[GGA-PBEsol] α-NbPt3(100) surface, 6.8 Å thick: E_vac − EF = 5.17 eV
[GGA-PBEsol] SrScPd2Al (space group I-4m2), (100) surface, 4.3 Å film: density of electronic states g(E) within roughly 0.2 eV on either side of the Fermi level = 0.825 states/eV per atom
[PET-OMat-S (machine-learned potential)] YCu6Ge2 (space group #123), substitutional Ga on the Ge site, 1 in every 8 substituted: substitution energy = 0.05 eV
[HSE06] Rh3Bi2S2 (space group #166), neutral vacancy on the Bi sublattice (6-fold site), periodic cell with 28 atoms: density of electronic states g(E) within roughly 0.4 eV on either side of the Fermi level = 0.489 states/eV per atom
[PBEsol+DMFT] VRu4Si3 (space group P4/mmm): maximum dynamically screened moment of a d shell in the paramagnetic state = 0.894 μ_B, largest instantaneous d-shell moment m_inst = 1.943 μ_B, quasiparticle mass enhancement = 1.776
[r²SCAN] PtSbAs (space group #198): lattice parameter a = 6.259 Å, ρ_calc = 10.61 g/cm^3, ⟨dNN⟩ = 2.574 Å, average distance from Sb to its 4 nearest neighbors = 2.646 Å
[optB88-vdW] Cu4GaTe5(11-20) surface (space group #160), 8.3 Å thick: density of electronic states g(E) within roughly 0.2 eV on either side of the Fermi level = 0.523 states/eV per atom
[PET-OMat-S (machine-learned potential)] Ta2Co (space group I4/mcm), Si substituting for Co, 1 in 8: substitution energy = -0.82 eV
[HSE06] Sn2TiTe3Se3 (space group #1): density of electronic states g(E) within roughly 0.4 eV on either side of the Fermi level = 0.354 states/eV per atom
[HSE06+D3(BJ)] Cu2TiTe3 (space group #11) (remark: doubtful): theoretical min. direct gap = 0.361 eV
[HSE06] KVCl6 (space group #216), neutral vacancy on the vanadium sublattice, pure-element reservoirs, 32-atom supercell (remark: doubtful: it includes the strain energy of another functional's geometry): formation energy = 6.17 eV
[LDA] FeCo4Ni7(001) surface (space group #2), 12.0 Å thick: E_vac − EF = 5.22 eV
[r2SCAN+SOC] Ti2TaB6 (space group #162), neutral vacancy on the Ti sublattice, periodic cell with 54 atoms: density of electronic states g(E) within roughly 0.4 eV on either side of the Fermi level = 0.175 states/eV per atom
[HISS] Mg2GeSiO6(010) surface (space group #14), 7.6 Å thick: theoretical band gap Eg = 5.39 eV
[r²SCAN] Na2H2Cl3F (space group #6) (remark: doubtful): hole effective mass (harmonic mean over directions) = 2.447 m_e
[EAM (force field)] Ni5Cu2 (space group C2/m): GH = 80.75 GPa, Young's modulus (Voigt–Reuss–Hill average) = 208.2 GPa, max. Γ phonon freq. (computed cell) = 288.8 1/cm, ν_VRH = 0.289, speed of sound (longitudinal, polycrystalline) = 5.517 km s⁻¹, polycrystalline transverse sound velocity = 3.004 km s⁻¹
[HSE12] KCaBr3(10-11) surface (space group #148), 12.5 Å thick: ionization energy = 7.22 eV
[HSE06] MgHf4InN2 (space group P-6m2), (11-20) surface, 6.4 Å film: theoretical band gap Eg = 0.00 eV
[r2SCAN+SOC] ScAuIn(10-10) surface (space group #189), 4.4 Å thick: E_vac − EF = 4.07 eV
[r²SCAN] RhBi4(110) surface (space group #125), 19.9 Å thick: ⟨dNN⟩ = 2.819 Å, z_max − z_min of the slab's atomic positions = 18.88 Å, separation of the closest pair of atoms = 2.743 Å
[AM05+U] LiMnPO5 (space group #2): maximum local spin moment = 2.881 μ_B
[BEEF-vdW] MnNi5P (space group #123): density of electronic states g(E) within roughly 0.4 eV on either side of the Fermi level = 0.604 states/eV per atom, spin polarization around the Fermi energy = 29.00 %, maximum local spin moment = 3.464 μ_B
[HSE06] Ti10Ga6C (space group #162), substitutional Ta on the Ti site (site 1 of 3), 10% Ta substitution: density of electronic states g(E) within roughly 0.4 eV on either side of the Fermi level = 0.569 states/eV per atom
[r²SCAN] NiCuZnAl (space group #99), substitutional Pb on the Al site, 1 in every 8 substituted: density of electronic states g(E) within roughly 0.4 eV on either side of the Fermi level = 0.339 states/eV per atom
[GGA-PBEsol] UIr2Si2(100) surface (space group #129), 6.1 Å thick (remark: not the ground state): magnetic moment per atom = 0.44 μB/atom
[r2SCAN+SOC] Ti2Mo3Si4 (space group #14), substitutional Bi on the Si site (next to 4 Mo, 1 Si and 4 Ti), 1 in every 16 substituted (remark: doubtful: it includes the strain energy of another functional's geometry): substitution energy = 3.51 eV
[r2SCAN+rVV10] SrCa3Ge2(110) surface (space group #26), 12.8 Å thick: ionization energy = 2.51 eV
[GGA-PBEsol] LiAgC2(11-20) surface (space group #187), 7.5 Å thick: electron affinity = 5.80 eV
[r²SCAN] Ir8Co (space group I4/mmm): lattice parameter a = 8.078 Å, c-axis lattice parameter = 3.809 Å
[AM05] LiMnSb (space group #129), neutral H in an interstitial position, periodic cell with 24 atoms: M_tot per cell = 1 μ_B, maximum local spin moment = 3.958 μ_B
[r2SCAN+rVV10] CoCl3 (space group #162), two-dimensional (2D) nanosheet, thickness 1 layer: ⟨dNN⟩ = 2.239 Å, thickness between the outermost atoms = 2.531 Å, lattice parameter a = 5.723 Å
[GGA-PBEsol] Ta3NbP4 (space group Imm2), (100) surface, 8.2 Å film: density of electronic states g(E) within roughly 0.2 eV on either side of the Fermi level = 0.456 states/eV per atom